Crystal, System, Theory, Remark, Result
free-standing (-101) slab of monoclinic (P21/c) ZrO2 with 8 cation layers, with 3 NH3 taken up on each face per 35 Å² cell, r2SCAN+rVV10, not checked against measurements; some molecules are loosely bound and turn easily; sensitive to the arrangement of H, mean cation q_Bader (cation layer 7 from the higher-E_vac face) 2.68 e; mean cation q_Bader (cation layer 8 from the higher-E_vac face) 2.63 e
"freestanding (011)-oriented Hf0.5Zr0.5O2 thin film 8 cation layers thick, cut from the ferroelectric orthorhombic Pca2_1 phase", "polar axis c, Hf and Zr in alternate planes, with 2 H2O taken up on each face and 1 × (H⁺ taken off on the positive face and H⁺ added on the negative face) per 37 Å² cell", r2SCAN+rVV10, not checked against measurements, mean QTAIM charge of the cations in cation plane 7 from the surface at the positive end of the polarization 2.67 e; mean QTAIM charge of the cations in cation plane 8 from the surface at the positive end of the polarization 2.66 e
a free-standing (011) film of 8 cation layers cut from polar orthorhombic (Pca21) HfO2, "polar axis c, with 1 × (Cl⁻ added on the positive face and H⁺ added on the negative face) per 37 Å² cell", r2SCAN+rVV10, not checked against measurements, mean QTAIM charge of the cations in cation plane 7 from the surface at the positive end of the polarization 2.67 e; mean QTAIM charge of the cations in cation plane 8 from the surface at the positive end of the polarization 2.61 e